Simulation summary

When Ba5GaRu2O11 (Pnma, no. 62) is calculated with r2SCAN, the mean atomic volume is 16 A^3/atom.

When CaGa2Br4 (C2/m, no. 12) is calculated with r2SCAN+rVV10, the mean atomic volume is 29 A^3/atom.

We ran r2SCAN on Y3MgPt12 (P4/mmm, no. 123) and found that its mean atomic volume is 17 A^3/atom.

We ran r2SCAN on KSi2N3 (Cmc21, no. 36) and found that its mean atomic volume is 11 A^3/atom.

We ran r2SCAN+rVV10 on K2HgBr4 (Pbam, no. 55) and found that its mean atomic volume is 33 A^3/atom.

When YIn2PuSe4 (P2/m, no. 10) is calculated with r2SCAN+rVV10, the mean atomic volume is 29 A^3/atom.

When HfZrSb (P4/nmm, no. 129) is calculated with r2SCAN, the mean atomic volume is 22 A^3/atom.

When Sc2ZrFe (Cmcm) is calculated with r2SCAN, the mean atomic volume is 21 A^3/atom.

We ran r2SCAN on Na3Hg2F8 (C2/m, no. 12) and found that its mean atomic volume is 14 A^3/atom.

We ran r2SCAN on La4Mg3Ni2 (P2/m, no. 10) and found that its mean atomic volume is 27 A^3/atom.

We ran r2SCAN on BaPdO2 (Cmcm, no. 63) and found that its mean atomic volume is 18 A^3/atom.

When Hf8Ti2FeSb5 (I422, no. 97) is calculated with r2SCAN, the mean atomic volume is 20 A^3/atom.

We ran r2SCAN+rVV10 on LaMg2Sb2 (P-3m1, no. 164) and found that its mean atomic volume is 29 A^3/atom.

When PN4H8At (P4/nbm, no. 125) is calculated with r2SCAN+rVV10, the mean atomic volume is 13 A^3/atom.

We ran r2SCAN on Ba2DyTaO6 (Fm-3m) and found that its mean atomic volume is 15 A^3/atom.

When NaNi2IO6 (R3, no. 146) is calculated with r2SCAN+U, the mean atomic volume is 11 A^3/atom.